Calculated properties

Formula; Symmetry; Theory; Remark; ΔHf [eV/atom]
Cd2SnGeP4; I-4; r²SCAN; -; -0.17
Na2Li2CaP2; R-3m; PET-OMAD-S (machine-learned potential); -; -0.69
BaSrMg; Imma; vdW-DF2; -; -0.07
Zr2N; P-3m1; MS-PBEl; -; -1.19
Ga6PAs3Sb2; P-4m2; LDA; doubtful: it includes the strain energy of another functional's geometry; -0.22
In2PAs; R3m; PET-MAD-S 1.6 (machine-learned potential); -; -0.37
CdCrF6; R-3; HSE06; -; -2.52
Cu2CdSiSeSTe2; P1; MACE-MPA-0 (machine-learned potential); -; -0.31